Crystal  Symmetry  Case  Theory  Result
ordered Zr0.5Ti1.5VN3  Pmm2  +1.6% equibiaxial strain in (001)  DFT-PBEsol  unit cell dimension a 3.038 Å; unit-cell parameter b 4.313 Å; unit cell dimension c 8.872 Å; mass density 6.009 g/cm3; average distance from each atom to its closest neighbor 2.092 Å; shortest N nearest-neighbour distance 2.041 Å
ordered Na0.5Li0.5Ta0.5Nb0.5O3  R3  -  HSE06@PBE  calculated electronic band gap 5.1 eV